formula  case  theory  minimum adsorbate–surface C–Ir distance [Å]  r_max(Ir–C), adsorbate-internal bonds [Å]  d_max(C-C) within the adsorbate [Å]  d(Ir–H) in the adsorbate [Å]  d(C–H) in the adsorbate [Å]
Ir(MeCp)(chd) adsorbed on Ir(111) precovered with 5.0 O per nm²  1.61 nm² cell, chd: 1,3-cyclohexadiene  rev-vdW-DF2  2.14  2.32  1.54  1.97  1.22